Calculated properties

the study of doping limits (r2SCAN+rVV10, against HSE06's band edges) run on ZnInON (Pca21) finished: E_C − E_F at the n-type doping limit = -1.03 eV, p-type dopability limit above the valence band edge = 1.36 eV
r2SCAN+rVV10 run on Ca4Bi2O (I4/mmm) finished: density ρ = 5.40 g cm⁻³, E_hull (compound itself excluded from the hull) = -65 meV/atom, atomization energy per atom = 4.16 eV atom⁻¹
r2SCAN run on V2ZrN (001) (P4/nmm) (remark: on (001), next to N and Zr) finished: ΔE‡_diss from H2(g) (r²SCAN) = 0.652 eV, H2 dissociation barrier relative to the adsorbed molecule at the r2SCAN level = 0.79 eV, TS energy for H2 bond scission calculated with the r2SCAN meta-GGA = 0.65 eV, energy of dissociatively adsorbed H2 with adjacent fragments, using the r²SCAN functional = 0.60 eV
RPBE run on ZB InAs (110) (remark: on (110), C next to In, O to As and In, at a higher saddle than the lowest, with the bond at 1.71 Å) finished: RPBE energy of the CO2 dissociation transition state relative to the gas-phase molecule and clean surface = 2.43 eV